Calculated properties

Calculations on the band of the symmetric C-H stretch of CH3 bonded to O (3 modes per cell) at the reacting site after the step O-H* + Si(nPr)(OMe)3 → O-Si(OMe)3* + C3H8 on amorphous SiO2 with a surface OH density of 4.1 nm⁻² (1.5 nm² cell) with r2SCAN+rVV10 (remark: not checked against measurements; one small patch, and a learned potential made the glass; the product may have lower forms) yield an infrared intensity (per cell, field normal to the surface) of 17 km/mol.
Calculations on the band of the symmetric N-H stretch of NH2 bonded to Si (one mode per cell) at the reacting site after the step N-H* + HfI4 → N-HfI3* + HI on β-Si3N4(0001) with 6.0 NH2 and 6.0 NH per nm² (1.5 nm² cell) with rev-vdW-DF2 (remark: not checked against measurements; the product may have lower forms) yield an infrared intensity (per cell, field normal to the surface) of 1.9 km/mol.
With r2SCAN+rVV10, we obtain for the band of the symmetric Mo-F stretch of F bonded to three Mo (one mode per cell) at the reacting site before the step WF5* → WF4* + F* (earlier: WF6 dissociates at its bond to F) on clean (110) surface of molybdenum (1.1 nm² cell) (remark: not checked against measurements) an infrared intensity (per cell, field normal to the surface) of 2.1 km/mol.
With r2SCAN+rVV10, we obtain for the band of the Hf-O stretch of O bonded to Hf and two Zn (mixed with the Zn-O stretch of O bonded to Hf and two Zn; skeletal bend at Zn bonded to four O; one mode per cell) at the reacting site after the step O-HfCl3* + H2O → O-HfCl2(OH)* + HCl (earlier: HfCl4 binds at O-H and loses Cl as HCl) on amorphous InGaZnO4 with a surface OH density of 6.9 nm⁻² (1.2 nm² cell) (remark: not checked against measurements; one small patch, and a learned potential made the glass; other bonds also changed, which the equation doesn't show; the product may have lower forms) an infrared intensity (per cell, field normal to the surface) of 48 km/mol.
Calculations on the band of the bend of SH bonded to three Zn (the higher in wavenumber of 2 such; one mode per cell) at the reacting site after the step S-H* + HfCl4 → S-HfCl3* + HCl on cubic (zinc-blende) ZnS(110) with H2S adsorbed two-thirds molecularly and one-third dissociatively as SH and H, at one molecule per surface Zn site (1.2 nm² cell) with rev-vdW-DF2 (remark: not checked against measurements; the product may have lower forms) yield an infrared intensity (per cell, field normal to the surface) of 1.1 km/mol.
With PBEsol, we obtain for the band of the bend of OH bonded to two Hf (mixed with the antisymmetric Hf-O stretch of O bonded to three Hf; the 4th highest in wavenumber of 4 such; one mode per cell) at the reacting site after the step O-H* + O-HfCl3* → (O)2HfCl2* + HCl (earlier: HfCl4 binds at O-H and loses Cl as HCl; one surface proton had also moved) on hydroxylated monoclinic HfO2(001), with 7.6 bridging OH per nm² (1.1 nm² cell) (remark: not checked against measurements; the product may have lower forms) an infrared intensity (per cell, field normal to the surface) of 1.7 km/mol.
Calculations on the band of the wag of NH2 bonded to two Ru (one mode per cell) at the reacting site before the step NH2* → NH* + H* (earlier: NH2 is adsorbed alone) on clean (0001) surface of ruthenium (1.0 nm² cell) with PBEsol (remark: not checked against measurements) yield an infrared intensity (per cell, field normal to the surface) of 0.0 km/mol.
Calculations on the band of the antisymmetric Si-H stretch of SiH2 bonded to C and Si (one mode per cell) at the reacting site after the step SiH3CH3(g) → SiH2CH3* + H* (at an adatom and the nearest rest atom (bare Si and bare Si)) on 2×2 adatom structure of clean Si(111) (1.5 nm² cell) with r2SCAN+rVV10 (remark: not checked against measurements; the product may have lower forms) yield an infrared intensity (per cell, field normal to the surface) of 0.4 km/mol.
With r2SCAN+rVV10, we obtain for the band of the Sn-Cl stretch of Cl bonded to Sn (one mode per cell) at the reacting site after the step HfCl4 → HfCl3* + Cl* on clean rutile SnO2(110) (1.3 nm² cell) (remark: not checked against measurements; the product may have lower forms; less sure, as it couples to atoms that were held) an infrared intensity (per cell, field normal to the surface) of 21 km/mol.
Calculations on the band of the antisymmetric C-H stretch of CH3 bonded to Si (6 modes per cell) at the reacting site after the step O-H* + SiMe3(NMe2) → O-SiMe3* + HNMe2 on Si0.5Ge0.5(100) with every dimer's Si capped by OH and its Ge by H, the OH groups on alternate sides of the row (1.2 nm² cell) with r2SCAN+rVV10 (remark: not checked against measurements; one random arrangement of the alloy; the product may have lower forms) yield an infrared intensity (per cell, field normal to the surface) of 11 km/mol.
With r2SCAN+rVV10, we obtain for the band of the symmetric C-H stretch of CH3 bonded to N (5 modes per cell) at the reacting site after the step Ti(NMe2)4 → Ti(NMe2)3* + NMe2* on bare Ir(111) (1.0 nm² cell) (remark: not checked against measurements; the product may have lower forms) an infrared intensity (per cell, field normal to the surface) of 110 km/mol.
With rev-vdW-DF2, we obtain for the band of the C-O stretch of CO bonded to Ru (the higher in wavenumber of 2 such; one mode per cell) at the reacting site after the step Ru(chd)(CO)3 → Ru(chd)(CO)2* + CO (chd = 1,3-cyclohexadiene) on hydroxylated α-Al2O3(0001), with 15.3 bridging OH per nm² (1.4 nm² cell) (remark: not checked against measurements; the product may have lower forms) an infrared intensity (per cell, field normal to the surface) of 2.5 km/mol.
With PBEsol, we obtain for the band of the symmetric Si-C stretch of CH3 bonded to Si (one mode per cell) at the reacting site after the step SiMe3(NMe2) → SiMe3* + NMe2* on GaN(10-10) (bare) (1.0 nm² cell) (remark: not checked against measurements; the product may have lower forms) an infrared intensity (per cell, field normal to the surface) of 6.1 km/mol.
With PBEsol, we obtain for the band of the antisymmetric Cu-N stretch of N bonded to two C and two Cu (mixed with the skeletal bend at N bonded to two C and two Cu; one mode per cell) at the reacting site after the step SiMe3(NMe2) → SiMe3* + NMe2* on bare Cu(100) (1.0 nm² cell) (remark: not checked against measurements; the product may have lower forms) an infrared intensity (per cell, field normal to the surface) of 0.0 km/mol.